Calculated properties

CoGe (space group No. 221) was studied in DFT-LDA (remark: without LO-TO splitting), where its maximum zone-center phonon frequency (no LO-TO splitting) equals 180 cm-1.